* half-Heusler NbCoSn: r²SCAN net spin moment 0.00 μ_B/atom
* CdNiCrO4 in Imma: r2SCAN+U ρ 6.03 g cm⁻³, formation energy with respect to competing phases 47 meV/atom, density of states at the Fermi energy 0.33 per eV per atom
* Mg(N3)2 in P-4n2: r²SCAN mean atomic volume 18.1 Å3/atom
* K<sub>2</sub>SiSe<sub>3</sub> in C2/m: diffusion Monte Carlo on cohesion (with LDA's fixed nodes) E<sub>coh</sub> (DMC) 3.51 eV/atom
* TiFeCo<sub>2</sub> in Fm-3m: r²SCAN E<sub>f</sub> -0.31 eV/atom
* thallium(III) oxychloride (TlOCl) in Pmmn: DD-RSH-CAM with spin-orbit coupling calculated band-gap energy 2.96 eV
* MnAlSi in P4/mmm: PBE net spin moment 0.00 μ_B/atom
* Li<sub>4</sub>Ca<sub>2</sub>O(BO<sub>3</sub>)<sub>2</sub> in C2/m: r²SCAN net spin moment 0.00 μ_B/atom
* La3Pd3AsP2 in P63/mmc: r²SCAN net spin moment 0.00 μ_B/atom
* PbBeF6 in R-3: PBEsol net spin moment 0.00 μ_B/atom
* Ba<sub>2</sub>ScWO<sub>6</sub> in R-3m: r2SCAN+U transport spin polarization for the optimal current direction 0.0 %, maximal altermagnetic spin-splitting energy 0.00 eV, average altermagnetic spin splitting 0.000 eV
* Sb2OS2 in Pnma: r2SCAN+D4 ρ 4.46 g cm⁻³, formation energy with respect to competing phases 78 meV/atom; vs measured: Sb2OS2 (kermesite, P-1): density 4.5 g/cm³